Calculated properties

MACE-MPA-0 (machine-learned potential) predicts that the (11-20) surface plane of silver subfluoride (Ag2F) (film thickness 7.6 Å) has a surface energy σ of 0.6 J/m2.
DFT-PBEsol predicts that I substituting for Te (next to 3 Hg and 1 Mg) in HgMgSeTe in #160 (1 in every 8 substituted) has a substitution energy E_sub of -0.1 eV.
DFT-PBE gives Zn4CdSSe2Te2 in Cm a me* of 0.08 m_0.
r²SCAN+rVV10 gives IrPt3Si4 in Pm a D(E) averaged from about 0.4 eV below to about 0.4 eV above EF of 0.211 states/eV per atom.